Computed values

In the lab, KMnCl3 (β, Pnma) at ambient pressure shows an ordered moment of 3.78 μB (for Mn, spiral magnetic structure). With r²SCAN, we obtain for KMnCl3 in Pm-3m (at 2 GPa) a mh* (harmonic average over directions) of 1.190 m₀ and a largest local magnetic moment (spin contribution) of 4.433 μ_B.

Calculations on CB4Cl6O in R3m with r²SCAN+rVV10 (remark: doubtful) yield a mh* (harmonic average over directions) of 5.842 m₀.

Calculations on tetragonal strontium hafnate in I4/mcm ([110] axis strained uniaxially by +0.75%) with LDA (remark: doubtful) yield a mh* (harmonic average over directions) of 2.463 m₀.

With r²SCAN, we obtain for ZrTeF2 in Pmmn a mh* (harmonic average over directions) of 0.539 m₀ and a 50th-percentile optical transition energy of 3.655 eV.

Calculations on TlYbBr3 in Pm-3m with r²SCAN (remark: doubtful) yield a mh* (harmonic average over directions) of 1.448 m₀.

With LDA, we obtain for Na4SrTe2F2 in P4/mmm a mh* (harmonic average over directions) of 0.974 m₀.

Calculations on SrMg4O5 in C2/m (ε_biax = +4.5% in the (001) plane) with r²SCAN yield a mh* (harmonic average over directions) of 0.932 m₀ and a mean in-plane stress σ∥ (positive = tensile) of 7.952 GPa.

With AK13, we obtain for Lu4AlSiNO8 in P21/c (remark: doubtful) a mh* (harmonic average over directions) of 4.597 m₀.